Computed values

Crystal  Symmetry  Method  Result
V2BrCl3  C2/m  r²SCAN+U+rVV10  NN V–Cl separation 2.48 angstrom; NN V–Br separation 2.62 angstrom
TbRhSn  P-62m  r2SCAN meta-GGA  NN Rh–Sn separation 2.75 angstrom; NN Tb–Rh separation 2.99 angstrom
C7H8ClNO3S  Cc  r²SCAN+rVV10  NN H–N separation 1.04 angstrom; NN C–H separation 1.08 angstrom; C–C nearest-neighbor distance 1.38 angstrom; NN O–S separation 1.46 angstrom; NN C–Cl separation 1.74 angstrom
Ac3Al4Sn2  C2/m  r2SCAN meta-GGA  Al–Al nearest-neighbor distance 2.52 angstrom; NN Al–Sn separation 2.68 angstrom; NN Ac–Al separation 3.47 angstrom
Cu4AuZn8  I4/mmm  r2SCAN meta-GGA  Cu–Cu nearest-neighbor distance 2.47 angstrom; NN Cu–Zn separation 2.47 angstrom; NN Au–Zn separation 2.86 angstrom
SrCuCr2O8  P-1  r²SCAN+U  NN Cr–O separation 1.62 angstrom; NN Cu–O separation 1.96 angstrom; NN Sr–O separation 2.74 angstrom
CeFeSi  P4/nmm  r2SCAN meta-GGA  NN Fe–Si separation 2.36 angstrom; NN Ce–Fe separation 2.95 angstrom
ZrAuZn  Immm  r2SCAN meta-GGA  Zn–Zn nearest-neighbor distance 2.56 angstrom; NN Au–Zn separation 2.63 angstrom; Zr–Zr nearest-neighbor distance 2.87 angstrom
C4H18B12  C2/c  r²SCAN+rVV10  NN C–H separation 1.09 angstrom; NN H–B separation 1.18 angstrom; C–C nearest-neighbor distance 1.52 angstrom
TiMn2Pt3  Cmmm  r2SCAN meta-GGA  NN Mn–Pt separation 2.72 angstrom; NN Ti–Pt separation 2.72 angstrom
K3TlIn2I6  C2/m  r²SCAN+rVV10  NN In–I separation 3.48 angstrom; NN K–I separation 3.48 angstrom; NN Tl–I separation 3.50 angstrom
Mg2CoO4  Fd-3m  r²SCAN+U  NN Co–O separation 1.82 angstrom; NN Mg–O separation 2.07 angstrom
Zr4ZnC2Sb  P-6m2  r2SCAN meta-GGA  NN Zr–C separation 2.32 angstrom; NN Zr–Zn separation 2.98 angstrom; NN Zr–Sb separation 3.03 angstrom
CoPd3Cu2  P4/mmm  r2SCAN meta-GGA  NN Pd–Cu separation 2.61 angstrom; NN Co–Pd separation 2.62 angstrom
MoO2ICl  Cc  r²SCAN+rVV10  NN Mo–O separation 1.70 angstrom; NN Mo–Cl separation 2.33 angstrom; NN Mo–I separation 2.70 angstrom
ScHf3Co2  Pmc21  r2SCAN meta-GGA  NN Hf–Co separation 2.47 angstrom; NN Sc–Co separation 2.49 angstrom